When Mn on Ge's site at the 90° Shockley partial in Ge [Fd-3m] (Burgers vector 1/6⟨112⟩, line along ⟨110⟩, glide plane (111), core structure: glide set, with the double-period reconstruction, one defect per 16.1 Å of line) is calculated with r2SCAN, the distance from Mn to its nearest atom (in the bulk, charge -2) is 2.44 Å, the Löwdin charge of Mn (in the bulk, charge -2) is 1.01 e and the Hirshfeld moment of Mn (in the bulk, charge -2) is 4.19 μB.